Simulation summary

With r2SCAN, we obtain for Co2LuSi2 [No. 139] a mean atomic volume of 13.9 Å³/atom.
With r2SCAN, we obtain for RbFeCuAs2 [I-4m2] a mean atomic volume of 22.7 Å³/atom.